DFT results

formula; space group; system; functional; electronic density of states near the Fermi level (within about 0.4 eV) [states/eV per atom]
SnSi3Ge4; R3m; As substituting for Ge (site 2 of 4), 25% As; DFT (r2SCAN); 0.226